Compound, Symmetry, System, expt., Functional, Theoretical band gap [eV]
Pd2AuCu3, P4/mmm, -, -, SOGGA, 0.00
La3Co(001) surface, Pnma, 16.2 Å film, "bulk La3Co (D0_11, Pnma): band gap = 0 eV (a metal, no gap)", DFT-HSE06, 0.00
MgYPd5AsP, P4mm, -, -, DFT-HSE06, 0.00
ordered Cd0.25Hg0.75Te, Pmn21, -, -, DFT-HSE06, 0.32